Computed values

We ran r²SCAN on H interstitial in 3:1:2 (In:Ga:Zn) amorphous In-Ga-Zn oxide (Δμ = 0 relative to ½H<sub>2</sub>, E<sub>F</sub> = CBM, sample 1 with 168 atoms) (remark: a learned potential made the glass; the activation energy is too high, to judge by measurements) and found that its sum of the lowest formation energy and the long-range migration barrier, charge +1 is -0.43 eV.